First-principles data

1. (110)-oriented Nb₃Al₈ surface in C2/m, 7.1 Å thick layer: DFT (PBE) workfunction 4.19 eV
2. Li2HfN2 in P-3m1, (10-11) surface, 7.5 Å film: PBE0@PBE VBM depth below vacuum 4.47 eV
3. Ge2SnSiO8 in Immm, neutral Ge vacancy, 36-atom cell, from the pure elements: r2SCAN meta-GGA (remark: doubtful: it includes the strain energy of another functional's geometry) formation energy E_f 11.96 eV
4. Li₉Si₄ in P6₃/mmc: PBE+D3(BJ) density of states within about 0.4 eV of the Fermi energy 0.202 states/eV per atom
5. FeCo₂NiPd₄ in Pm: MACE-MPA-0 (machine-learned potential) formation energy 0.03 eV atom⁻¹
6. 2H-SiC in P63mc, (10-10) surface, 5.3 Å film, hydrogen-capped: DFT (PBEsol) computed energy gap 3.36 eV; vs experiment: bulk SiC (2H, P63mc): band gap = 3.2 eV
7. (112̄0)-oriented ZnGeO₃ ilmenite surface, 5.0 Å thick layer: r2SCAN meta-GGA (remark: doubtful: it includes the strain energy of another functional's geometry) surface formation energy 1.26 J m-2
8. (101̄0)-oriented hexagonal close-packed Al surface, 9.8 Å thick layer: SevenNet-l3i5 (machine-learned potential) surface formation energy 0.68 J m-2; vs experiment: Al (Fm-3m): mean surface energy = 1.08 J/m² (polycrystal)
9. Mg3ZnO4 in P3m1: PBE0@PBE computed min. direct gap 4.801 eV
10. cubic PdS₂, Te_S defect, 1 of 16 replaced: DFT (PBE) density of states within about 0.4 eV of the Fermi energy 0.581 states/eV per atom
11. calcite CaCO₃, Liᵢ[0] defect, 40 atoms/cell: PBE0@PBE (remark: doubtful) computed width of the largest electronic gap close to EF 3.587 eV
12. (112̄0)-oriented HfSiC₂ surface in R3m, 6.6 Å thick layer: DFT (PBEsol) surface formation energy 1.70 J m-2
13. ZrO2 in Pca21, (100) surface, 7.9 Å film: DFT (PBEsol) VBM depth below vacuum 7.34 eV
14. In₂Ga₂AlAs₅ in R3m: r2SCAN meta-GGA computed width of the largest electronic gap close to EF 0.461 eV, computed ε(lowest unoccupied) − ε(highest occupied) 0.461 eV
15. Pb₂Sn₂TeSe₃ in I4/mmm: DFT (PBEsol) atomic volume 28.8 Å3/atom
16. NaLi3H8N4 in C2: DFT (PBEsol) formation energy -0.51 eV atom⁻¹
17. HfTi₂N₃ in P3̄m1, Cl_N defect (next to 6 Ti), 1 of 12 replaced: vdW-DF-cx density of states within about 0.4 eV of the Fermi energy 0.404 states/eV per atom
18. BiSbTe₃ in R3m: HSEsol computed min. direct gap 0.510 eV
19. SrZn₂Ag in P4/mmm: DFT (PBE) density of states within about 0.2 eV of the Fermi energy 0.530 states/eV per atom, average Fermi velocity 5.150 10⁵ m/s
20. EuAg₂Au₃ in P6/mmm: MACE-MPA-0 (machine-learned potential) modulus of rigidity (Hill average) 27.36 GPa, Young's modulus (Voigt–Reuss–Hill average) 73.50 GPa, second-order elastic constant C11 110.7 GPa, second-order elastic constant C12 56.57 GPa, second-order elastic constant C13 58.23 GPa, second-order elastic constant C33 141.0 GPa
21. (112̄0)-oriented ordered In₀.₄Ga₀.₆As surface in R3m, 6.2 Å thick layer: optB88-vdW (remark: doubtful: it includes the strain energy of another functional's geometry) surface formation energy 0.64 J m-2
22. ordered Zr₀.₅Ti₀.₅O₂ in I4̄m2, Bi_Ti defect, (001)-oriented, in-plane biaxial strain of -1%, 1 of 5 sites doped: DFT-LDA (remark: doubtful: it includes the strain energy of another functional's geometry) ΔE_sub 8.12 eV
23. CrB-type YSi in Cmcm, (100) surface, 4.3 Å film: DFT (PBE) density of states within about 0.2 eV of the Fermi energy 0.663 states/eV per atom
24. Zr₃Cu₄Si₂ in P31m, V_Si[0] defect, 27-atom cell, chemical potentials of the pure elements: DFT (PBE) (remark: doubtful: it includes the strain energy of another functional's geometry) formation energy E_f 3.09 eV